* BaSrZr₂SeS₅ in P2₁/m, #11: r²SCANh ε∞ 6.48, lowest zone-center optical phonon frequency 49 cm^-1, highest Γ-point phonon frequency including LO–TO splitting 383 cm^-1
* RhH3 in Immm: r²SCAN+rVV10 mass density 6.61 g cm⁻³, cohesion energy 3.20 eV per atom, electronic density of states at the Fermi level N(EF) 0.166 per eV per atom